Calculated properties

At the DFT (r2SCAN) level, the Ce-Ru-Al compound CeRu₂Al₁₀ in Cmcm shows a total magnetic moment per atom of 0.00 μB/atom.
At the DFT (r2SCAN) level, Sc2CoCuC in P4/mmm shows a V_zz(Sc) of -7.61 ×10²¹ V/m², a Sc quadrupolar asymmetry parameter η_Q of 0.27, a Sc NQCC (absolute value) of 40.5 MHz, a highest pure quadrupole resonance frequency of scandium of 8.60 MHz, a V_zz(Co) of -8.55 ×10²¹ V/m² and a Co quadrupolar asymmetry parameter η_Q of 0.00.
At the r²SCAN+U+rVV10 level, the strontium manganese indium bromide SrMnInBr₅ in C2/c shows a cell volume per atom of 35.8 Å3/atom.
At the r²SCAN+rVV10 level, the lanthanum tin oxide La₃SnO in C2/m shows an interband contribution to ε_2 at 0.5 eV of 47, an interband contribution to ε_2 at 0.75 eV of 30, an interband contribution to ε_2 at 1 eV of 24, an interband contribution to ε_2 at 1.25 eV of 20, an interband contribution to ε_2 at 1.5 eV of 20 and an interband contribution to ε_2 at 2 eV of 14.